- Hf4AgGa in I422, no. 97: r²SCAN ρλ figure of merit for c-axis transport 13.38 10⁻¹⁶ Ω m²
- SrZnAgSn2 in I-4m2, no. 119, same cell size and shape as SrMgAgSn2: r²SCAN ρλ figure of merit for c-axis transport 30.40 10⁻¹⁶ Ω m²
- RhPtNiAl3 in P3m1, -4.5% biaxial strain in the (0001) plane: r²SCAN ρλ figure of merit for c-axis transport 8.431 10⁻¹⁶ Ω m², strain-induced change in total energy 66.72 meV/atom, half-trace of the in-plane stress tensor (compression negative) -18.07 GPa
- Sc2S in P63/mmc, no. 194: PBEsol ρλ figure of merit for c-axis transport 9.114 10⁻¹⁶ Ω m²
- LaGeS in P4/nmm, no. 129: r²SCAN ρλ figure of merit for c-axis transport 196.3 10⁻¹⁶ Ω m²
- Ag2ScGe in P4/mmm, no. 123: r²SCAN ρλ figure of merit for c-axis transport 8.419 10⁻¹⁶ Ω m²
- Nb2Ag in P4/nmm, no. 129: PBEsol ρλ figure of merit for c-axis transport 11.72 10⁻¹⁶ Ω m²
- CaScPt2Ga2 in P-3m1, no. 164, same cell size and shape as SrScPt2Ga2: r²SCAN ρλ figure of merit for c-axis transport 23.91 10⁻¹⁶ Ω m²
- Mg2Y3In in P-3m1, no. 164: r²SCAN ρλ figure of merit for c-axis transport 21.40 10⁻¹⁶ Ω m²
- HfWNbC3 in I4mm: r²SCAN ρλ figure of merit for c-axis transport 12.77 10⁻¹⁶ Ω m²
- Ba2ZnCu in P4/mmm, no. 123: r²SCAN ρλ figure of merit for c-axis transport 11.97 10⁻¹⁶ Ω m²
- ZnLaNi2As2 in P-3m1, no. 164: r²SCAN ρλ figure of merit for c-axis transport 16.80 10⁻¹⁶ Ω m²
- LaPd2Al3 in P6/mmm, no. 191: r²SCAN ρλ figure of merit for c-axis transport 15.65 10⁻¹⁶ Ω m²
- YTiB4 in P6/mmm, no. 191, same cell size and shape as YZrB4: r²SCAN ρλ figure of merit for c-axis transport 15.03 10⁻¹⁶ Ω m²
- CoAuIn3 in P3m1, at 6 GPa: PBEsol ρλ figure of merit for c-axis transport 30.41 10⁻¹⁶ Ω m²
- CaZn2GaSi in I-4m2: r²SCAN ρλ figure of merit for c-axis transport 72.82 10⁻¹⁶ Ω m²
- CaY2SnC in P4/mmm, no. 123: r²SCAN ρλ figure of merit for c-axis transport 91.50 10⁻¹⁶ Ω m²
- LiIr in P-6m2, no. 187: r²SCAN ρλ figure of merit for c-axis transport 958.1 10⁻¹⁶ Ω m²
- Hf4SeS in P-6m2, no. 187: r²SCAN ρλ figure of merit for c-axis transport 44.30 10⁻¹⁶ Ω m²
- In2AlP3 in P-3m1, no. 164, -1% (0001) biaxial strain: r²SCAN ρλ figure of merit for c-axis transport 13.80 10⁻¹⁶ Ω m², strain-induced change in total energy 1.809 meV/atom, half-trace of the in-plane stress tensor (compression negative) -1.616 GPa
- LaY4Cu in P4/mmm, no. 123: r²SCAN ρλ figure of merit for c-axis transport 24.09 10⁻¹⁶ Ω m²
- Ca2RhAgN in P4/mmm, no. 123: r²SCAN ρλ figure of merit for c-axis transport 6.747 10⁻¹⁶ Ω m²
- LaAu2ZnGe in I-4m2: r²SCAN ρλ figure of merit for c-axis transport 24.77 10⁻¹⁶ Ω m²
- GaAlNAs in P3m1, no. 156, under an applied pressure of 6 GPa: PBEsol ρλ figure of merit for c-axis transport 75.37 10⁻¹⁶ Ω m²